Calculated properties

When the (121) surface of MnSc2Se2S2 (Imma) is calculated with DFT (r2SCAN), the surface energy is 0.70 J m⁻².
We ran r2SCAN+rVV10 on a (210)-oriented NdTiBi3 surface (Pbcm, No. 57) and found that its surface energy is 0.98 J m⁻².
We ran r2SCAN+rVV10 on a (20-1)-oriented Bi14O16(SO2)(SO4)4 surface (C2, No. 5) and found that its surface energy is 0.51 J m⁻².
We ran DFT (r2SCAN) on the (0001) surface of V2Ru3In (P-3m1) and found that its surface energy is 1.75 J m⁻².
When a (01-12)-oriented CaBePH surface (P3m1, No. 156) is calculated with DFT (r2SCAN), the surface energy is 0.96 J m⁻².
We ran DFT (r2SCAN) on the (113) surface of Os2Ge3 (P-4c2) (remark: may be polar) and found that its surface energy is 1.88 J m⁻².
When a (112)-oriented NiSeO4 surface (Cmcm, No. 63) is calculated with r2SCAN+U, the surface energy is 0.61 J m⁻².
When a (30-1)-oriented TeBr surface (C2/m, No. 12) is calculated with r2SCAN+rVV10, the surface energy is 0.16 J m⁻².
We ran DFT (r2SCAN) on a (11-2)-oriented Li2AgF5 surface (C2/c, No. 15) and found that its surface energy is 0.30 J m⁻².
When a (11-1)-oriented FeSiB surface (C2/m, No. 12) is calculated with DFT (r2SCAN), the surface energy is 1.80 J m⁻².
We ran DFT (r2SCAN) on a (110)-oriented LiBaN surface (P4_2/mmc, No. 131) and found that its surface energy is 0.49 J m⁻².
When a (113)-oriented Lu4CoGe8 surface (Pmm2, No. 25) (no spin) is calculated with DFT (r2SCAN), the surface energy is 1.12 J m⁻².